monoclinic Sn2BiSbSe5 (space group Cm) by PBEsol => bulk modulus 40 GPa